formula  system  functional  remark  imaginary frequency (rest of the glass fixed) [cm⁻¹]  interatomic distance between the attacked and leaving germanium atoms [Å]  d(Ge–F) between the attacked atom and the F from the molecule [Å]  distance between the F of the molecule and the transferred H [Å]  d(Ge_leaving–H_transferred) [Å]
amorphous phase of GeSe  reaction Ge-Ge + HF → Ge-F + H-Ge of one molecule with one Ge-Ge bond, at one 2.62 Å bond picked for a low transition state, with the attacked Ge bonded to 2 Se and 2 Ge, and the leaving Ge to 1 Se and 2 Ge at angles of 81° and 101° to the bond, at the transition state  r2SCAN+rVV10  a learned potential made the glass; other bonds change too  445  3.03  2.63  1.31  1.67